Calculated properties

| compound | space group | method | result |
|---|---|---|---|
| Ni3Ga | No. 194 | r²SCAN with spin–orbit coupling | orbital moments (spins along [210], Ni) 0.023 μB; orbital moments (spins along b, Ni) 0.023 μB |
| Mg2In6Bi | No. 12 | r²SCAN | field gradient Vzz (Mg) 0.33 ×10²¹ V/m²; field gradient's asymmetry (Mg) 0.64; quadrupole coupling size (Mg) 1.58 MHz; highest NQR line (Mg) 0.443 MHz; field gradient Vzz (Bi) -33.4 ×10²¹ V/m²; field gradient's asymmetry (Bi) 0.25 |
| YIr2Al5 | No. 71 | r²SCAN | mean Bader charge (Y) 1.78 e; mean Bader charge (Ir) -4.68 e; mean Bader charge (Al) 1.52 e |
| NbFeNi | Imma | r²SCAN | plasma frequency 2.57 eV; rms Fermi velocity 1.59 ×10⁵ m/s; resistivity times mean free path 13.1 ×10⁻¹⁶ Ω m²; lowest plasma frequency 2.48 eV; highest plasma frequency 2.61 eV; resistivity times mean free path along best axis 12.5 ×10⁻¹⁶ Ω m² |